DFT results

formula	space group	method	volume by a learned potential, on a structure that it relaxed and DFT didn't [Å³ per atom]	formation energy by a learned potential, on a structure that it relaxed and DFT didn't [eV per atom]	energy above rivals by a learned potential, on a structure that it relaxed and DFT didn't [meV per atom]
Nb5WC6	Cmcm	a learned potential, on a structure that the potential relaxed and DFT didn't	10.86	-0.556	51
VFeB6	Pmmn	a learned potential, on a structure that the potential relaxed and DFT didn't	7.47	-0.278	68
K2PtGeTe4	I4/mcm	a learned potential, on a structure that the potential relaxed and DFT didn't	31.08	-0.631	78
NaAlSiB2O7	P3	a learned potential, on a structure that the potential relaxed and DFT didn't	12.83	-2.852	125
Hf3SiB5	P-3m1	a learned potential, on a structure that the potential relaxed and DFT didn't	11.12	-0.895	98
Ba2Nd2Hg2H	I-4	a learned potential, on a structure that the potential relaxed and DFT didn't	30.30	-0.453	59
Ba5Pt3In	P2_12_12_1	a learned potential, on a structure that the potential relaxed and DFT didn't	32.96	-0.589	40
Sc9Zr10N20	R-3m	a learned potential, on a structure that the potential relaxed and DFT didn't	11.67	-1.929	70
SnVB2O6	R-3	a learned potential, on a structure that the potential relaxed and DFT didn't	9.69	-2.429	40
YTi48Si15	P-6m2	a learned potential, on a structure that the potential relaxed and DFT didn't	15.79	-0.349	109
MgZn4S5	Imm2	a learned potential, on a structure that the potential relaxed and DFT didn't	19.36	-1.134	37
YZrAl	I4/mmm	a learned potential, on a structure that the potential relaxed and DFT didn't	24.44	-0.311	57
Sc4N2SBr	P-6m2	a learned potential, on a structure that the potential relaxed and DFT didn't	14.81	-1.824	115
BeHfN2	P2_1	a learned potential, on a structure that the potential relaxed and DFT didn't	10.34	-1.447	108
Zr6CN2	P-31m	a learned potential, on a structure that the potential relaxed and DFT didn't	16.36	-1.117	38
Ta19C20	I4/m	a learned potential, on a structure that the potential relaxed and DFT didn't	11.21	-0.647	70